Computed values

TaLa₂O₄Cl₃ in Pmmn by r²SCAN → cohesive energy per atom with spin-orbit coupling (SOC) 6.27 eV/atom
Li4PtHfO6 in C2 by r²SCAN → cohesive energy per atom with spin-orbit coupling (SOC) 5.11 eV/atom
Na2Ca2OsO6 in C2/m by r²SCAN → cohesive energy per atom with spin-orbit coupling (SOC) 4.95 eV/atom
HfLuF₇ in P2₁ by r²SCAN → cohesive energy per atom with spin-orbit coupling (SOC) 6.02 eV/atom
HfF4 in C2/c by r²SCAN → cohesive energy per atom with spin-orbit coupling (SOC) 5.97 eV/atom [measured: cohesive energy = 5.97 eV per atom (heats of formation)]
K2TaF6 in P42/mnm by r²SCAN → cohesive energy per atom with spin-orbit coupling (SOC) 4.83 eV/atom
IrTiYO₆ in C2/c by r²SCAN → cohesive energy per atom with spin-orbit coupling (SOC) 6.07 eV/atom
Rb2RuTa3O12 in R-3m by r²SCAN → cohesive energy per atom with spin-orbit coupling (SOC) 5.95 eV/atom
IrRh₂CaC in P4/mmm by r²SCAN → cohesive energy per atom with spin-orbit coupling (SOC) 5.53 eV/atom
HfS₂ in P6₃/mmc by r2SCAN+rVV10 → cohesive energy per atom with spin-orbit coupling (SOC) 5.93 eV/atom
ordered K₁.₅Na₀.₅HfS₃ in C2/m by r²SCAN → cohesive energy per atom with spin-orbit coupling (SOC) 4.51 eV/atom
OsCaLi₂O₆ in P2₁/c by r²SCAN → cohesive energy per atom with spin-orbit coupling (SOC) 4.85 eV/atom
sulvanite-type TaCu₃S₄ by r²SCAN → cohesive energy per atom with spin-orbit coupling (SOC) 4.58 eV/atom
HfCu₂Li₂S₄ in C2/m by r²SCAN → cohesive energy per atom with spin-orbit coupling (SOC) 4.39 eV/atom
IrS₂H in P2₁/m by r2SCAN+rVV10 → cohesive energy per atom with spin-orbit coupling (SOC) 4.17 eV/atom
NaOsCl6 in R-3 by r2SCAN+rVV10 → cohesive energy per atom with spin-orbit coupling (SOC) 3.18 eV/atom
TaNaRbCl₆ in P3̄1c by r2SCAN+rVV10 → cohesive energy per atom with spin-orbit coupling (SOC) 3.81 eV/atom
OsK₅O₆ in C2/m by r²SCAN → cohesive energy per atom with spin-orbit coupling (SOC) 3.97 eV/atom
OsNaKO₄ in I4̄ by r²SCAN → cohesive energy per atom with spin-orbit coupling (SOC) 4.47 eV/atom
Al₃Pt₂Y₂ in C2/m by r²SCAN → cohesive energy per atom with spin-orbit coupling (SOC) 5.25 eV/atom
TaP₂O₈ in Pnma by r²SCAN → cohesive energy per atom with spin-orbit coupling (SOC) 5.72 eV/atom
Hf₃Rb₂OF₁₂ in R3̄m by r²SCAN → cohesive energy per atom with spin-orbit coupling (SOC) 5.74 eV/atom
Ta₃CrMg₃N₈ in R3̄m by r²SCAN → cohesive energy per atom with spin-orbit coupling (SOC) 5.79 eV/atom
K₂PtC₄N₄ in Pccn by r²SCAN → cohesive energy per atom with spin-orbit coupling (SOC) 5.40 eV/atom
AlPtMnTi in F4̄3m by r²SCAN → cohesive energy per atom with spin-orbit coupling (SOC) 4.86 eV/atom
La2CuPtO6 in P21/m by r²SCAN → cohesive energy per atom with spin-orbit coupling (SOC) 5.66 eV/atom
TaNaS₆ in Cc by r²SCAN → cohesive energy per atom with spin-orbit coupling (SOC) 4.03 eV/atom
C₂₆H₂₆Cl₄P₂W in P1̄ by r2SCAN+rVV10 → cohesive energy per atom with spin-orbit coupling (SOC) 4.90 eV/atom
ordered Ta₁.₅Nb₀.₅S₃ in P6₃22 by r²SCAN → cohesive energy per atom with spin-orbit coupling (SOC) 5.92 eV/atom
Lu3TaO7 in Pnma by r²SCAN → cohesive energy per atom with spin-orbit coupling (SOC) 7.27 eV/atom
TaRuMgO₆ in P4₂nm by r²SCAN → cohesive energy per atom with spin-orbit coupling (SOC) 5.90 eV/atom
Ta₃La₂O₈S₂ in Pnnm by r²SCAN → cohesive energy per atom with spin-orbit coupling (SOC) 7.02 eV/atom